First-principles data

Calculations on an As(Ga)3 dangling-bond defect near the GaAs(110)/HfO2 interface (1.3 Å into the GaAs from interface 1, the upper (110) face of GaAs against HfO2, total charge 0, reaction: As• + H2 → As-H + H) with r²SCAN+rVV10 (remark: one path at one site in one model; the released atom ends up bonded, not free; an end point may not be fully relaxed; not checked against measurements) yield an energy of the transition state relative to the neutral passivated site alone and a free H atom of -0.94 eV and an energy of the final state relative to the neutral passivated site alone and a free H atom of -0.95 eV.